DFT results

| formula | symmetry | case | theory | remark | result |
|---|---|---|---|---|---|
| HfNb2Se6 | C2/m | sheet, 2 layers | SG4 | - | computed band gap 0.0 eV |
| InAlAsSb | P3m1 | - | SevenNet-l3i5 (machine-learned potential) | - | elastic constant C44 16.78 GPa; Poisson's ratio (Hill average) 0.323; longitudinal speed of sound in a polycrystal 3.997 km/s; transverse speed of sound in a polycrystal 2.044 km/s; elastic Debye temperature 219.7 K |
| BaLuAuTe3 | Cmcm | - | DFT (PBEsol) | - | electron effective mass 0.52 electron masses |
| MgLa2Al | Fm-3m | (110) surface, 8.1 Å film | HSE12s | doubtful: it includes the strain energy of another functional's geometry | surface energy 0.9 J/m² |